Task: estimate the PET-MAD-S 1.6 (machine-learned potential) result for SrCa2N2 (space group P-3m1).
Answer: shear modulus (Hill average) 30.96 GPa, Young's modulus (Hill average) 80.55 GPa, elastic constant C11 125.0 GPa, elastic constant C12 52.50 GPa, elastic constant C13 53.62 GPa and elastic constant C33 68.24 GPa

Q: What does MACE-MPA-0 (machine-learned potential) give for Pd3NiSn2Sb6 (space group R-3)?
A: The shear modulus (Hill average) is 20.31 GPa, the Young's modulus (Hill average) is 56.07 GPa, the elastic constant C11 is 100.8 GPa, the elastic constant C12 is 63.48 GPa, the elastic constant C13 is 65.90 GPa and the elastic constant C33 is 113.9 GPa.

Q: What does PET-OMat-S (machine-learned potential) give for BaPdBi2 (space group Cmcm)?
A: The shear modulus (Hill average) is 12.64 GPa, the Young's modulus (Hill average) is 34.59 GPa, the Poisson's ratio (Hill average) is 0.368, the longitudinal speed of sound in a polycrystal is 2.656 km/s, the transverse speed of sound in a polycrystal is 1.212 km/s and the elastic Debye temperature is 128.2 K.

Q: What does MACE-MPA-0 (machine-learned potential) give for CaCu3O4 (space group Cmmm)?
A: The shear modulus (Hill average) is 42.69 GPa, the Young's modulus (Hill average) is 111.7 GPa, the Poisson's ratio (Hill average) is 0.308, the longitudinal speed of sound in a polycrystal is 5.567 km/s, the transverse speed of sound in a polycrystal is 2.929 km/s and the elastic Debye temperature is 422.5 K.